Crystal & Space group & Functional & Shear modulus of elasticity [GPa] & E [GPa] \\
\hline
trigonal calcium magnesium bismuth iodide CaMgBiI & P3m1, trigonal & r2SCAN+rVV10 & 14 & 37 \\
rhombohedral TaHf3NaC3Se2 & R3m, rhombohedral & DFT (r2SCAN) & 93 & 229 \\
tetragonal ruthenium(IV) oxide (RuO2) & I4/m, tetragonal & DFT (r2SCAN) & 38 & 103 \\
tetragonal yttrium pyrogermanate (Y2Ge2O7) & P41212, tetragonal & DFT (r2SCAN) & 61 & 161 \\
tetragonal Pd-Au-In compound Pd2AuIn & I4/mmm, tetragonal & DFT (r2SCAN) & 45 & 123 \\
orthorhombic lithium titanium nitride Li11Ti24N36 & Cmm2, orthorhombic & DFT (r2SCAN) & 141 & 345 \\
Ni8Zn3Ga3Sn10 & R3m & DFT (r2SCAN) & 38 & 102 \\
triclinic aluminum tin tantalum sulfide Al4Sn3Ta3S20 & P1, triclinic & DFT (r2SCAN) & 15 & 39 \\
monoclinic potassium lanthanum fluoride K3LaF6 & P21/c, monoclinic & DFT (r2SCAN) & 12 & 31 \\
trigonal tungsten aluminum germanide WAlGe & P3212, trigonal & DFT (r2SCAN) & 127 & 312 \\
tetragonal potassium ruthenium phosphide KRu2P2 & I4/mmm, tetragonal & DFT (r2SCAN) & 35 & 86 \\
triclinic niobium tungsten oxide Nb4WO13 & P1, triclinic & DFT (r2SCAN) & 82 & 212 \\
orthorhombic hafnium arsenide Hf2As & Pnnm, orthorhombic & DFT (r2SCAN) & 75 & 193 \\
rhombohedral chromium vanadium oxide CrVO3 & R-3, rhombohedral & r2SCAN+U & 109 & 281 \\
cubic hafnium nickel germanide Hf6Ni16Ge7 & Fm-3m, cubic & DFT (r2SCAN) & 96 & 248 \\
triclinic Bi11TlO6F24 & P1, triclinic & r2SCAN+rVV10 & 32 & 83 \\
tetragonal palladium platinum selenide Pd2PtSe3 & P42/mbc, tetragonal & DFT (r2SCAN) & 29 & 79 \\
tetragonal vanadium technetium silicide V2Tc2Si & I4/mmm, tetragonal & DFT (r2SCAN) & 128 & 329 \\
rhombohedral SnSb2Te & R3m, rhombohedral & r2SCAN+rVV10 & 23 & 56 \\
orthorhombic samarium platinum germanide SmPt2Ge & Pnma, orthorhombic & DFT-LDA & 53 & 144 \\
monoclinic Al4ScBe4Gd3O16 & Pm, monoclinic & DFT (r2SCAN) & 82 & 214 \\
Cu4Al & I4/m & DFT (r2SCAN) & 48 & 131 \\
monoclinic Cu11Bi10Sb2S23 & Pm, monoclinic & DFT (r2SCAN) & 21 & 54 \\
orthorhombic TiCu2RbCsO4 & Ima2, orthorhombic & r2SCAN+rVV10 & 12 & 32 \\
K4HgCdTe2 & R-3m & r2SCAN+rVV10 & 12 & 29 \\
orthorhombic iridium silicide Ir3Si4 & Pnma, orthorhombic & DFT (r2SCAN) & 109 & 279 \\
trigonal VSb2I2 & P-3m1, trigonal & r2SCAN+rVV10 & 13 & 33 \\
IrCu3H & Imma & DFT (r2SCAN) & 70 & 189 \\
orthorhombic Hf3Sc6Ag2Sr6Ba6Li4O24Te6 & F222, orthorhombic & DFT (r2SCAN) & 58 & 142 \\
triclinic cobalt gallium antimonide Co9Ga8Sb2 & P-1, triclinic & DFT (r2SCAN) & 71 & 186 \\
Al4CO4 & Cc & DFT (r2SCAN) & 77 & 194 \\
Zn11SnTe8Se4 & P1 & r2SCAN+rVV10 & 21 & 55 \\